{"compound": "β-TaNO(110) surface", "space_group": "P2_1/c", "system": "7.0 Å film", "method": "r²SCAN", "surface formation energy [J/m^2]": 1.8}
{"compound": "Li2O", "space_group": "Pnma", "system": "(001) surface, 5.8 Å film", "method": "rev-vdW-DF2", "remark": "doubtful: it includes the strain energy of another functional's geometry", "surface formation energy [J/m^2]": 0.7}
{"compound": "ullmannite-type IrSbSe(001) surface", "space_group": "P2_13", "system": "6.2 Å film", "method": "r²SCAN", "surface formation energy [J/m^2]": 1.1}
{"compound": "tetragonal Zr4VCN4(110) surface", "space_group": "I4mm", "system": "6.8 Å film", "method": "PBEsol", "surface formation energy [J/m^2]": 1.4}
{"compound": "BaSrBiAt", "space_group": "R3m", "system": "(11-20) surface, 7.5 Å film", "method": "r2SCAN+D4+SOC", "remark": "doubtful: it includes the strain energy of another functional's geometry", "surface formation energy [J/m^2]": 0.6}
{"compound": "Ca2AgIn", "space_group": "Fm-3m", "system": "(110) surface, 5.3 Å film", "method": "PBEsol", "surface formation energy [J/m^2]": 0.7}
{"compound": "Hf2ZrTaSi2", "space_group": "Fmm2", "system": "(110) surface, 8.9 Å film", "method": "PBEsol", "surface formation energy [J/m^2]": 2.5}
{"compound": "Rb3Cd2Cl7", "space_group": "I4/mmm", "system": "(100) surface, 7.8 Å film", "method": "r2SCAN+D4", "surface formation energy [J/m^2]": 0.2}
{"compound": "CaHfS3", "space_group": "Pnma", "system": "(100) surface, 3.5 Å film", "method": "HSE06", "surface formation energy [J/m^2]": 1.0}
{"compound": "MgCu2Zn4", "space_group": "I4/mmm", "system": "(100) surface, 9.5 Å film", "method": "PBEsol", "surface formation energy [J/m^2]": 1.3}
{"compound": "ScPd2AgGa2", "space_group": "P-3m1", "system": "(10-10) surface, 7.6 Å film", "method": "r²SCAN", "surface formation energy [J/m^2]": 1.4}
{"compound": "BeCdSe2", "space_group": "Pmn21", "system": "(100) surface, 7.8 Å film", "method": "PET-MAD-S 1.6 (machine-learned potential)", "surface formation energy [J/m^2]": 0.3}
{"compound": "tetragonal Co8Al(001) surface", "space_group": "I4/mmm", "system": "3.5 Å film", "method": "r²SCAN", "surface formation energy [J/m^2]": 2.3}
{"compound": "tetragonal MgZr2Mo(110) surface", "space_group": "P4/mmm", "system": "7.2 Å film", "method": "HSE06", "remark": "doubtful: it includes the strain energy of another functional's geometry", "surface formation energy [J/m^2]": 1.8}
{"compound": "AuPd2InSn2", "space_group": "P-3m1", "system": "(11-20) surface, 9.1 Å film", "method": "PBEsol", "surface formation energy [J/m^2]": 0.7}
{"compound": "hexagonal CaNi2Ga(10-10) surface", "space_group": "P6_3/mmc", "system": "7.1 Å film", "method": "HSE06", "remark": "doubtful: it includes the strain energy of another functional's geometry", "surface formation energy [J/m^2]": 1.5}